Sc2WOs3 (P6_3/mmc) by DFT (r2SCAN) -> mass density 13.78 g cm⁻³, ΔE vs. competing phases -4 meV per atom, cohesive energy 7.11 eV per atom, total DOS at the Fermi energy 0.86 per eV per atom